Computed values

We ran r²SCAN+rVV10 on the (11-20) surface of NaAlSnP2 (R3m) and found that its E<sub>surf</sub> is 0.83 J m-2.

We ran r2SCAN meta-GGA on the (001) surface of Ga4RhN5 (P-4m2) and found that its E<sub>surf</sub> is 1.34 J m-2.

We ran r2SCAN meta-GGA on the (0 0 1) surface plane of Ag<sub>2</sub>MgGeSe<sub>4</sub> (I-4, no. 82) (remark: may be polar) and found that its E<sub>surf</sub> is 0.49 J m-2.

We ran r2SCAN meta-GGA on the (1 0 0) surface plane of Cu<sub>2</sub>CdSiSe<sub>2</sub>S<sub>2</sub> (C2, no. 5) (remark: may be polar) and found that its E<sub>surf</sub> is 0.97 J m-2.

When the (10-17) surface plane of rubidium dysprosium sulfide (RbDyS<sub>2</sub>) (R-3m, no. 166) is calculated with r²SCAN+rVV10, the E<sub>surf</sub> is 0.59 J m-2.

When the (10-13) surface plane of praseodymium palladium antimonide (PrPdSb) (P6<sub>3</sub>/mmc, no. 194) is calculated with r2SCAN meta-GGA, the E<sub>surf</sub> is 0.99 J m-2.

When the (0001) surface plane of titanium osmium germanide (Ti<sub>2</sub>Os<sub>3</sub>Ge) (P-3m1, no. 164) is calculated with r2SCAN meta-GGA (remark: may be polar), the E<sub>surf</sub> is 2.83 J m-2.

When the (1 0 0) surface plane of cadmium rhodium sulfide (CdRh<sub>2</sub>S<sub>4</sub>) (Fd-3m, no. 227) (another cut) is calculated with r2SCAN meta-GGA (remark: may be polar), the E<sub>surf</sub> is 1.05 J m-2.

We ran r²SCAN+U+rVV10 on the (1 0 0) surface plane of copper titanium oxide (Cu<sub>2</sub>Ti<sub>5</sub>O<sub>12</sub>) (P-1, no. 2) and found that its E<sub>surf</sub> is 0.74 J m-2.

When the (111) surface of BiTa29N50 (Amm2) is calculated with r2SCAN meta-GGA (remark: may be polar), the E<sub>surf</sub> is 1.65 J m-2.

We ran r2SCAN meta-GGA on the (0001) surface of Ca2AlTaO6 (R3) and found that its E<sub>surf</sub> is 1.00 J m-2.

When the (0 0 1) surface plane of Ag<sub>15</sub>CuCd<sub>8</sub>Ge<sub>8</sub>Se<sub>32</sub> (P-4, no. 81) is calculated with r2SCAN meta-GGA, the E<sub>surf</sub> is 0.34 J m-2.

We ran r2SCAN meta-GGA on the (11-22) surface plane of barium tantalum oxide (BaTa<sub>2</sub>O<sub>6</sub>) (P-31m, no. 162) and found that its E<sub>surf</sub> is 0.72 J m-2.

When the (0001) surface plane of CaMnTeO<sub>6</sub> (P312, no. 149) is calculated with r²SCAN+U, the E<sub>surf</sub> is 1.02 J m-2.

When the (1 0 1) surface plane of intermetallic YZn<sub>12</sub> (I4/mmm, no. 139) (another cut) is calculated with r2SCAN meta-GGA, the E<sub>surf</sub> is 1.10 J m-2.

We ran r2SCAN meta-GGA on the (11-2) surface of SrLaMgSbO6 (Pc) and found that its E<sub>surf</sub> is 1.42 J m-2.